Simulation summary

Compound	Symmetry	System	Functional	Remark	Result	experiment
ScRh(BO₃)₂	R3̄, rhombohedral	temperature: 300	r²SCAN	-	κL,c(300 K) from DFT (r2SCAN) + phonon BTE 20.03 W/(m K); r2SCAN lattice thermal conductivity to linear CTE ratio κL/α at 300 K 5.84 MW/m	-
Ce₂Ta₃Nb₃S₁₂	R32, rhombohedral	-	HSE06	-	theoretical lowest direct bandgap 1.31 eV	-
ScHfIrPtSb2	R3m	gap: HSE06, wavelength: 365, period: 100, width: 30, height: 150	an index that was given by hand	with an index that was given by hand	extinction ratio of the wire grid at 365 nm 67.4 dB; 365 nm transmittance as a wire-grid polarizer 58 %; film refractive index at 365 nm 4.01; extinction coefficient k of the film at 365 nm 2.42	-
Tm₂CrSbO₇	Imma, orthorhombic	temperature: 300	Boltzmann equation in r2SCAN+U	without scattering by spins	κl,avg at T = 300 K from r²SCAN+U 2.37 W/(m K); smallest principal value of the lattice thermal conductivity tensor at 300 K from the Boltzmann transport equation with r²SCAN+U 2.12 W/(m K); κL,max/κL,min at 300 K from the r²SCAN+U phonon BTE 1.28	-
Cd₂Se₃S	P2₁, monoclinic	-	r²SCAN	-	mean atomic volume 23.9 A^3/atom	-
TaW6	R-3m	-	Meep, on r2SCAN+D4	-	extinction ratio of the wire grid at 365 nm 38.9 dB; 365 nm transmittance as a wire-grid polarizer 64 %	-
tau-MnAl	-	-	r²SCAN	-	maximum magnetic moment on an individual atom 3.16 μ_B; magnetization 0.00 T; magnitude of the spin polarisation P at the Fermi energy 0.00 %; energy by which FM order is favored over the best competing order -48 meV per magnetic atom	MnAl (L1_0, P4/mmm): saturation magnetisation = 0.704 T (298 K); MnAl (τ, P4/mmm): ordered moment = 1.94 μB (for Mn)
Y2GaSi	Amm2	-	r²SCAN	-	mean atomic volume 22.8 A^3/atom	-
Ga₂AlO₄	Imma, orthorhombic	-	r²SCAN	-	magnetic moment 0.00 μB per atom	-
MgTa7O12	R3	-	GGA-PBEsol	-	formation energy per atom -2.52 eV per atom	-
Tl2PdAs4Se8	P-1	(012) surface	r2SCAN+rVV10	-	specific surface energy 0.21 J/m²	-
LiNb₃	Pm3̄n, cubic	-	r²SCAN	-	magnetic moment 0.00 μB per atom	-